Si impurity at the Sigma 11 (113) symmetric tilt boundary about [1-10] in fcc Rh, 1 solute atom per 0.84 nm² by PBEsol (remark: the same calculation in r2SCAN missed its lab check) -> impurity segregation energy from substitutional solution in bulk rhodium, energetically most favourable site (negative if bound) -0.31 eV